Task: estimate the r2SCAN result for In2O3 in the Ia-3 structure with 3.12% substitution of In by La (9.5×10²⁰ cm⁻³) (periodic array of neutral dopants, site beside 6 O, at the undoped r2SCAN lattice, site symmetry 2) (remark: not checked against measurements; another form is close in energy, and other methods may prefer it).
Answer: mean bond distance between the lanthanum atom and its first neighbours 2.363 Å, length of the shortest bond to lanthanum 2.292 Å, longest La nearest-neighbor bond length 2.427 Å, La offset from the regular lattice position 0.04 Å, avg. NN bond length of the replaced host atom (undoped) 2.189 Å and average relative lattice constant change expected on relaxing the supercell 0.386 %